First-principles data

Crystal  Space group  Functional  net magnetization [Bohr magnetons per atom]
ZnBe₃O₄  Pmn2₁, #31  hybrid DFT (HSE06)  0.00